First-principles data

We ran RPBE on r2SCAN geometries on an extra Re atom in amorphous Ru46W28N26 (relaxed from the largest voids, mean over sites) (remark: not checked against measurements; a learned potential made the glass; an estimate, as the glass settled further at some sites) and found that its solution energy (against bulk Re) is 1.06 eV.
We ran B2GP-PLYP-D3(BJ)//ωB97X-D3(BJ) on the gas-phase ion-pair formation e⁻ + Se(NMe2)(OH) → Se(OH)⁻ + NMe2⁺ (rearranged) + e⁻ (remark: not checked against measurements) and found that its thermochemical threshold energy at 0 K is 6.28 eV.
When the band of the antisymmetric Hf-N stretch of N bonded to two C and Hf (mixed with the rock of CH3 bonded to N; symmetric N-C stretch of CH3 bonded to N; one mode per cell) at the reacting site after the step Zn-O-H* + Hf(NMe2)4 → Zn-O-Hf(NMe2)3* + HNMe2 (earlier: ZnMe2 binds at O-H and loses Me as CH4, then H2O replaces the grafted group's Me with OH, releasing CH4) on α-cristobalite SiO2(101) with 4.9 single silanols per nm² (1.6 nm² cell) is calculated with PBEsol (remark: the product may have lower forms), the mean length of the stretching bonds is 2.020 Å.
When K migration by the vacancy mechanism in RuTi (Pm-3m) (on Ru's site, paired with a vacancy of Ru) is calculated with RPBE on r2SCAN geometries (remark: the same calculation in r2SCAN missed its lab check), the activation energy of diffusion at a fixed vacancy concentration is 3.31 eV.
We ran DD-PBE0 on HSE06 geometries on the Mg_C-N_C associate in carbon (Fd3̄m) (charge 0, spin 1/2, about Cs symmetry, nucleus: C with 4 C at 1.52 to 1.55 Å, 2.3 Å from the atom with the most spin, mean of 2 alike) and found that its isotropic ¹³C hyperfine coupling a is 28.1 MHz, its axial ¹³C hyperfine coupling b (A∥ = a + 2b) is 5.24 MHz and its net spin on the atom (in its Voronoi cell) is 0.039 electrons.
We ran collision-limit rate theory on CCSD(T)//ωB97X-D3(BJ) on MoH₃Cl₂ + AlH₃ → MoH₄Cl + AlH₂Cl (gas-phase ligand exchange) (remark: not checked against measurements; no saddle was found, and the real rate may be far lower; the pair may lose H2 instead; one step's saddle wasn't found in DFT; the pair may be trapped as a complex) and found that its log10 of an upper bound on the rate constant in cm³ molecule⁻¹ s⁻¹ (100 °C, high-pressure limit) is -9.4, its log10 of an upper bound on the rate constant in cm³ molecule⁻¹ s⁻¹ (200 °C, high-pressure limit) is -9.3, its log10 of an upper bound on the rate constant in cm³ molecule⁻¹ s⁻¹ (300 °C, high-pressure limit) is -9.3 and its log10 of an upper bound on the rate constant in cm³ molecule⁻¹ s⁻¹ (400 °C, high-pressure limit) is -9.3.
We ran r2SCAN on r2SCAN+rVV10 geometries on a C atom (bonded to 2 H, O and C) of intact adsorbed EtOH on bare 4H-polytype SiC(112̄0) (coverage 0.93 per nm²) (remark: at best metastable, as a reacted form is lower; less sure, as electrons probably drifted into a level that the hole pulls down) and found that its Bader charge of C (with the core hole, counting its charge) is -0.60 e and its adsorbate's gain of Bader electrons with the core hole (which overstates the charge transfer) is 0.21.
We ran RPBE ΔSCF on r2SCAN+rVV10 geometries on a Ru atom (in O2Ru; bonded to 2 O, and to 2 Ti of the surface) of reacted RuO4 (split into ORu (on Ti) and 3 × O (on Ti)) on clean Ti(0001) (coverage 0.84 per nm²) (remark: not checked against measurements; other products may be lower; less sure for a transition metal in a compound) and found that its core-level Ru 3d5/2 binding-energy shift (relative to Ru bonded to 4 O in gaseous RuO4, after adding the adsorbate-free surface's work function) is -11.50 eV.
When tin-doped ZrO₂ in the polar Pca2_1 phase, Sn on 6.25% of cation sites ((001) film at +2% biaxial strain, one quasi-random Zr30Sn2O64 cell) is calculated with r2SCAN+rVV10, the mean Bader charge of Sn is 2.57 e, the mean Bader charge of Zr is 2.69 e and the mean Bader charge of O is -1.34 e.
When a Zn atom (bonded to 5 O; 3.98 Å from the defect) at interstitial H (charge -1; as H on metal; nearest metals Ga at 1.6 Å, Zn at 2.1 Å, In at 2.8 Å, Zn at 3.0 Å and Zn at 3.2 Å) in amorphous In-Ga-Zn-O (In:Ga:Zn = 1:2:1) is calculated with HSE06 on r2SCAN geometries (remark: such values missed their lab check; a learned potential made the glass; usually not the lowest form at this charge), the quadrupole coupling C_Q of ⁶⁷Zn is -25.5 MHz.
When the point defect Na_Zn in inverse spinel zinc orthostannate (P4₁22) (on the 4a site with 6 O neighbours at a mean 2.12 Å) is calculated with HSE06, the distance from the Na atom to its nearest neighbour, O (charge +1) is 2.13 Å, the displacement of the Na atom from the lattice site (charge +1) is 0.29 Å, the distance from the Na atom to its nearest neighbour, O (charge 0) is 2.20 Å, the displacement of the Na atom from the lattice site (charge 0) is 0.07 Å, the distance from the Na atom to its nearest neighbour, O (charge -1) is 2.22 Å and the displacement of the Na atom from the lattice site (charge -1) is 0.03 Å.
We ran r2SCAN+rVV10 on a lone Na ad-atom on Ni(111) (remark: this method missed its lab check on metal adatoms) and found that its adsorption energy from the free atom (negative if bound) is -2.380 eV.
When an O vacancy near the interface of amorphous HfO2 on monolayer MoS2 (2.2 Å into the amorphous HfO2 from interface 2, at a site bonded to 3 Hf) is calculated with HSE06+D3(BJ) (remark: one site in one model), the net spin moment (charge state +2) is 0.00 μB and the shortest distance across the vacancy, Hf-Hf (charge state +2) is 3.33 Å.
We ran r2SCAN molecular dynamics on the recoil ejection of HfCl from the surface of amorphous HfO2 with 6.7 OH per nm², then modified (added HCl: 0.8 per nm²) (kick along the outward normal to the group HfCl as a whole, which has 6 Hf-O bonds to the surface and whose Hf lies 3.26 Å below the highest atom, 1.19 nm² cell at 0 K, one trajectory after a recoil of 20.41 eV, the departing fragment being the kicked atoms with any ligands that hung on them, less any that have broken away) (remark: may be off, as the trajectory didn't conserve energy well; a learned potential made the glass) and found that its force pulling the departing fragment back (at 125.8 fs) is 3.05 eV/Å, its force pulling the departing fragment back (at 154.3 fs) is -2.16 eV/Å, its force pulling the departing fragment back (at 182.8 fs) is 1.55 eV/Å, its force pulling the departing fragment back (at 212.8 fs) is 2.91 eV/Å, its force pulling the departing fragment back (at 245.8 fs) is 4.67 eV/Å and its force pulling the departing fragment back (at 283.3 fs) is 4.84 eV/Å.
When the band of the Si-H stretch of SiH bonded to two Ge and Si (one mode per cell) at the reacting site after the step SiH2* → SiH* + H* (bridging neighbouring atoms of two dimers in one row (Ge and Ge)) on otherwise clean Si(001)-2×1 whose top layer is Ge (2.4 nm² cell) is calculated with r2SCAN+rVV10 (remark: the product may have lower forms), the harmonic wavenumber is 2067 cm-1, the anharmonic wavenumber (Morse estimate) is 1979 cm-1 and the harmonic wavenumber with D in place of H is 1487 cm-1.
When the band of the umbrella of CH3 bonded to Ru (one mode per cell) at the reacting site after the step InMe3 → InMe2* + Me* on (2×2)-O/Ru(0001), 0.25 ML in hcp hollow sites (1.0 nm² cell) is calculated with PBEsol (remark: such values missed their lab check in r2SCAN+rVV10; another conformer than in r2SCAN+rVV10; the product may have lower forms), the harmonic wavenumber is 1019 cm-1.